DFT results

| Formula | Symmetry | Case | Functional | Remark | Result |
|---|---|---|---|---|---|
| orthorhombic Mg3ZnO4 | Cmmm | - | DD-r2SCANH | - | computed minimum direct band gap 6.878 eV |
| TiNbMoRu | F-43m | - | HSE06 hybrid DFT | - | K0 234 GPa |
| monoclinic ZnCdGa4O8 | C2/m | - | GFN1-xTB (tight binding) | - | atomic volume 11.5 Å3/atom |
| monoclinic NbF2Cl2 | P2/c | pressurized to 4.5 GPa | PBEsol+DMFT | - | maximum PM-phase persistent d-shell moment 0.919 μ_B; instantaneous d-shell moment (maximum over sites) 1.500 μ_B |
| hexagonal SrHgSn | P63mc | +2% [0001] uniaxial strain | rev-vdW-DF2 | - | D(E) averaged from about 0.2 eV below to about 0.2 eV above EF 0.198 states/eV per atom |
| tetragonal Mg2Sc2Cu | I4/mmm | -0.5% [100] uniaxial strain | DFT-LDA | - | computed band gap Eg 0.00 eV |
| trigonal Na2ThAs2 | P-3m1 | - | PBEsol+SOC | - | atomic volume 25.8 Å3/atom |
| cubic ZnTiIrGa | F-43m | - | DFT (PBEsol) | doubtful | static dielectric constant κ 53.5 |
| monoclinic FeRu3 | C2/m | - | MACE-MPA-0 (machine-learned potential) | not the ground state | lowest Γ-point phonon frequency excluding acoustic modes (imaginary reported as negative) 92.89 cm-1 |
| rhombohedral lanthanum gallium oxide | - | +1.2% [1-100] uniaxial strain | DFT (PBEsol) | - | lowest Γ-point phonon frequency excluding acoustic modes (imaginary reported as negative) -31.35 cm-1; one-third of the trace of the high-frequency dielectric tensor 5.113; zero-frequency electronic refractive index (directional average) 2.261 |
| Sn4Te3Se | C2 | - | DFT-LDA | - | D(E) averaged from about 0.2 eV below to about 0.2 eV above EF 0.273 states/eV per atom |
| hexagonal BaAu3Ga2 | P6/mmm | - | MACE-MPA-0 (machine-learned potential) | - | ΔHf -0.47 eV atom⁻¹ |
| tetragonal Sr3CaZn2 | P4/mmm | - | DFT (PBEsol) | - | intrinsic resistivity at 300 K 38.5 uOhm cm |
| MgIr2In | P4/mmm | - | rMS-RPBEl | - | ΔHf -0.17 eV atom⁻¹ |
| rhombohedral barium metagermanate (BaGeO3) | R-3 | +1% (11-20) biaxial strain, out-of-plane dimension fixed | PET-MAD-S 1.6 (machine-learned potential) | - | ΔE vs. the undeformed cell 2.139 meV atom⁻¹; ⟨σ∥⟩ (tension positive) 2.321 GPa |
| tetragonal Ag4SnSb | P4/mmm | +1.5% (110) biaxial strain, out-of-plane dimension fixed | r2SCAN meta-GGA | without LO-TO splitting | maximum zone-center phonon frequency (no LO-TO splitting) 135 cm-1 |
| SrRu2Ga3 | P6/mmm | - | MS2 | - | atomic volume 18.1 Å3/atom |
| rhombohedral Sc2GaAl2N5 | R3m | - | HSE06 hybrid DFT | - | lowest Γ-point phonon frequency excluding acoustic modes (imaginary reported as negative) 116.5 cm-1 |
| trigonal KMgAsCl6 | P312 | cell parameters taken from KMgSbCl6 | DFT (PBEsol) | - | static dielectric constant κ 12.4 |
| tetragonal ScZrRuCo | P4mm | (100) biaxial strain, ε = +1.2% | HSE06 hybrid DFT | - | lowest Γ-point phonon frequency excluding acoustic modes (imaginary reported as negative) 127.9 cm-1 |
| hexagonal ScHfC2 | P63/mmc | - | HSE06 hybrid DFT | - | computed band gap Eg 0.00 eV |
| Pb4ZnS4Te | Imm2 | - | r2SCANh | - | computed band gap Eg 0.71 eV |
| ReO3-type tungstia | - | (111) biaxial strain, ε = +3.6% | SevenNet-l3i5 (machine-learned potential) | - | ΔE vs. the undeformed cell 29.59 meV atom⁻¹; ⟨σ∥⟩ (tension positive) 9.097 GPa |
| trigonal Ti3Ta3Al2C4 | P3m1 | - | r2SCAN meta-GGA | - | basal-plane resistivity due to electron-phonon scattering at 300 K 25.54 uOhm cm; ρc (phonon-limited, 300 K) 108.8 uOhm cm; electron-phonon coupling strength λ 0.293; electronic mean free path ℓ at 300 K 7.423 nm |